Calculated properties

GGA-PBEsol gives trigonal CsNaSeF₆ (P312, trigonal) (+2% biaxial strain parallel to (0001), zero out-of-plane strain) a lowest Γ-point phonon frequency excluding acoustic modes (imaginary reported as negative) of 48.25 cm-1, an ε$_{∞}$ (isotropic average) of 2.102, a long-wavelength index of refraction (isotropic average) of 1.450 and a n$_{e}$ − n$_{o}$ of -0.008.

PET-MAD-S 1.6 (machine-learned potential) gives tetragonal Fr$_{2}$KH$_{3}$ (I4/mmm) a lowest Γ-point phonon frequency excluding acoustic modes (imaginary reported as negative) of 28.33 cm-1.

GGA-PBEsol predicts that tetragonal SrTiPt$_{2}$Sn (I$\bar{4}$m2) has a lowest Γ-point phonon frequency excluding acoustic modes (imaginary reported as negative) of 79.15 cm-1.

r²SCAN gives trigonal Ca$_{2}$FeO$_{3}$ (P$\bar{3}$m1) a lowest Γ-point phonon frequency excluding acoustic modes (imaginary reported as negative) of 136.8 cm-1.